{"formula": "an adlayer of atomic H on Si-terminated HfSi(210) (axes b < c < a)", "case": "1.07 nm² cell", "xc": "harmonic free energies on RPBE//rev-vdW-DF2", "remark": "not checked against measurements; rough, and ignores reactions", "θ_eq(200 °C, 10 Pa H2) [per nm²]": 0.0, "θ_eq(300 °C, 10 Pa H2) [per nm²]": 0.0, "θ_eq(400 °C, 10 Pa H2) [per nm²]": 0.0}
{"formula": "Er-doped polar orthorhombic Hf0.5Zr0.5O2 (Pca2₁) with Er on 6.25% of cation sites and charge-compensating vacancies on 1.56% of O sites", "case": "(001) film at +2% biaxial strain, one quasi-random Hf15Zr15Er2O63 cell, single domain, axis 1 the long one and 3 along the polarization as counted from fluorite", "xc": "r2SCAN+rVV10", "clamped-ion contribution to the piezoelectric constant e33 [C/m2]": 0.55, "internal-strain contribution to the piezoelectric constant e33 [C/m2]": -2.53, "clamped-ion elastic modulus C33 [GPa]": 410}
{"formula": "polar orthorhombic ZrO2 doped with 6.25% Y (cation-site basis) with both compensating (1.56%) and uncompensated (3.12%) vacancies on the O sites", "case": "stress-free, one quasi-random Zr30Y2O61 cell, uniform polarization reversal with oxygen crossing the cation planes, through Pbcm", "xc": "r2SCAN+rVV10", "remark": "this method missed its lab check; real films switch at far lower fields", "E_c (intrinsic, max. path slope, forward) [MV/cm]": 13.0, "intrinsic coercive field for backward switching, from the steepest slope of the energy path [MV/cm]": 11.7}
{"formula": "the gas-phase ligand exchange TiF4 + Al(CH3)3 → Ti(CH3)F3 + Al(CH3)2F", "xc": "PW6B95-D3(BJ)//ωB97X-D3(BJ)", "remark": "not checked against measurements", "ΔH_TS (298 K, singlet, step 2 of 2, vs. separated reactants) [kJ/mol]": -48.5}
{"formula": "rutile cell of 8 TiO2 formula units with 2 Ti replaced with Sc and 1 O atom removed", "case": "lowest arrangement found, (001) film at +2% biaxial strain, space group Imm2, the ideal rutile cell's axes a ≤ b", "xc": "PBEsol on r2SCAN+rVV10 geometries", "remark": "this method missed its lab check", "optical dielectric constant along the a axis": 5.66, "clamped-ion permittivity along the b axis": 5.66, "optical dielectric constant along the c axis": 6.42}
{"formula": "TiCl adsorbed on N/Ti-terminated TiN(100)", "xc": "optB88-vdW//rev-vdW-DF2", "remark": "the same calculation in rev-vdW-DF2 missed its lab check", "formation energy referenced to solid Ti and gas-phase HCl and H2 [eV]": -0.77}
{"formula": "TiO2 in its rutile form", "case": "(100) film strained 25% of the way to the lattice of RhO2, space group Pnnm, the ideal rutile cell's axes", "xc": "PBEsol on r2SCAN+rVV10 geometries", "remark": "not checked against measurements", "mean Born effective charge Z*_aa of Ti [e]": 6.39, "average Born effective charge of Ti along the b axis [e]": 6.35, "mean Ti Born charge Z* parallel to the c axis [e]": 7.63, "mean Born effective charge Z*_aa of O [e]": -3.19, "average Born effective charge of O along the b axis [e]": -3.18, "mean O Born charge Z* parallel to the c axis [e]": -3.82}
{"formula": "amorphous In-Ga mixed oxide with a molar In-to-Ga ratio of 2:1", "case": "H atom (neighbours In at 1.94 Å (which has 5 O), In at 1.94 Å (5 O); nearest O at 2.52 and 2.60 Å) at an O vacancy holding one H (charge +1; as H on metal; the missing O was bonded to 3 In and 1 Ga; nearest metals In at 2.1 Å, Ga at 2.1 Å, In at 2.4 Å, In at 2.6 Å and In at 3.3 Å)", "xc": "DFT-r2SCAN", "remark": "such values missed their lab check, which had only other elements; a learned potential made the glass", "²H quadrupole coupling constant C_Q [MHz]": 0.036, "EFG asymmetry parameter η": 0.89}
{"formula": "anosovite-type tantalum(V) nitride", "case": "interstitial Cu", "xc": "DFT-HSE06", "remark": "a lower state may be missing; a charge may not be stable; a further charge may be stable; this method missed its lab check", "highest stable charge state [e]": 3}
{"formula": "reaction RuO(chd)* → Ru(chd)* + O* on Ru(10-11)", "case": "chd: 1,3-cyclohexadiene", "xc": "rev-vdW-DF2", "remark": "this method missed its lab check", "activation energy from the adsorbed reactant [eV]": 0.39}
{"formula": "HfO2-covered Si(001)", "case": "O atom (bonded to 3 Hf at 1.99 to 2.23 Å; 6.1 Å into the amorphous HfO2 from the interface) in a stack", "xc": "HSE06 ΔSCF", "remark": "atoms' shifts narrowly missed their lab check; one small model of the interface", "O 1s core-level shift with respect to the mean binding energy in the a-HfO2 interior [eV]": 0.23}
{"formula": "the aqueous cleavage of the Zn-O bond of Zn(OH)(H2O)2-OIn(OH)2(H2O) (a cluster model of an oxide of In, Ga, Zn or Sn, such as IGZO or ITO) by acid hydrolysis with H3O⁺", "case": "3 further explicit waters, etchant at 1 mol/L, hydrolysis", "xc": "ωB97M-V/C-PCM//B3LYP-D4", "remark": "this method missed its lab check; the change with temperature is unreliable; the metal has fewer neighbors than in many solids, so may react far more easily than its film; the metal may hold too few waters; ωB97M-V's barriers on metals are below measured ones; forms with a further bridge, which can be much lower, were left out", "log₁₀(k_TST/s⁻¹) per bond (80 °C, [etchant] = 1 M)": 7.6, "log₁₀(k_TST/s⁻¹) per bond (160 °C, [etchant] = 1 M)": 8.4}